First-principles data

r2SCAN+U predicts that MnAlW2O8 (manganese aluminum tungsten oxide) in Pc has a shear modulus of elasticity of 84.3 GPa, an E-modulus of 220 GPa, a negative ratio of transverse to axial strain of 0.30, a D_calc of 7.47 g/cm³, a bulk modulus of 185 GPa and a universal anisotropy index (5G_V/GR + KV/KR − 6) of 0.21.
r²SCAN predicts that Pd2AgGe4 in R-3m has a maximum ρλ over the transport axes of 18.6 ×10⁻¹⁶ Ω m².
r²SCAN predicts that MnSc2PuO8 (manganese scandium plutonium oxide) in Cmmm has a closest Mn–O contact distance of 1.89 angstrom, a closest Pu–O contact distance of 2.00 angstrom and a closest Sc–O contact distance of 2.02 angstrom.
r²SCAN gives the Y-Rh-Bi compound YRh4Bi in F-43m a bare Drude plasma energy of 3.69 eV, a position of the lowest plasmon resonance of 10.54 eV, a plasmonic quality factor −ε1/ε2 at 633 nm of 0.53, a total solar absorptance of an opaque surface of 33 %, a visible light transmittance of a 10 nm film of 20 % and a mean interband ε″ (800–2500 nm) of 73.
r2SCAN shifted to the HSE06 gap gives BaMgHF3 in Cmcm a long-wavelength refractive index of 1.58, an electronic dielectric constant of 2.49, an index of refraction n for 589 nm light of 1.59, a long-wavelength Δn of 0.042, an optical birefringence at 589 nm of 0.048 and an Abbe's number of 53.
r²SCAN gives the Ba-Sr-Au compound Ba4SrAu4 in C2/m a bare Drude plasma energy of 2.53 eV, a lowest of the three principal unscreened plasma energies of 2.41 eV, a position of the lowest plasmon resonance of 3.10 eV, a width of the transparency window above the plasmon of 0.48 eV, a plasmonic quality factor −ε1/ε2 at 633 nm of 1.0 and a total solar absorptance of an opaque surface of 37 %.
HSE06 gives Eu2GdUO6 in Fm-3m a theoretical band gap Eg of 3.00 eV.
r²SCAN predicts that Ca3SeO6 in R-3 has a r2SCAN band gap without spin-orbit coupling of 2.99 eV.